First-principles data

| Compound | Space group | Theory | B_0 [GPa] |
|---|---|---|---|
| AsBaRu | P4/nmm, No. 129 | HSE06+D3(BJ) | 36 |
| NiTa5 | C2/m, No. 12 | EAM (force field) | 160 |
| HfMo2Sn | P21/m | PET-OMat-S (machine-learned potential) | 155 |
| AlC2SeSn4 | P-6m2, No. 187 | PET-MAD-S 1.6 (machine-learned potential) | 67 |
| AlInTe3 | R3m, No. 160 | PET-OMat-S+D3(BJ) (machine-learned potential) | 32 |
| GaIn3N3Sb | Amm2, No. 38 | DFT (PBEsol) | 88 |
| Ag2LiPSe4 | I-4, No. 82 | PET-MAD-S 1.6 (machine-learned potential) | 41 |
| CuNiTi4 | P4/mmm, No. 123 | hybrid DFT (HSE06) | 142 |